First-principles data

Formula & Symmetry & Method & Shear modulus [GPa] & Young's modulus [GPa] \\
\hline
KAgZrS3 & #63 & r²SCAN+rVV10 & 26 & 65 \\